* beta-brass (CuZn) in No. 221: PBEsol density of electronic states g(E) within roughly 0.2 eV on either side of the Fermi level 0.244 states/eV per atom, ⟨v_F⟩ 13.53 10⁵ m/s, E − E(CuPt-type) -36.52 meV per atom
* α-magnesium, -1.2% biaxial strain in the (11-20) plane: LDA density of electronic states g(E) within roughly 0.2 eV on either side of the Fermi level 0.384 states/eV per atom, ⟨v_F⟩ 10.25 10⁵ m/s
* AgTi3Se6 in No. 164: vdW-DF-cx density of electronic states g(E) within roughly 0.2 eV on either side of the Fermi level 0.454 states/eV per atom
* TiTaAl2 in P4/mmm: SCAN density of electronic states g(E) within roughly 0.2 eV on either side of the Fermi level 0.594 states/eV per atom